DFT results

| crystal | symmetry | method | computed E_gap [eV] |
|---|---|---|---|
| ScLaNa2Te4 | P2/m, #10 | DFT-HSE06 | 1.7 |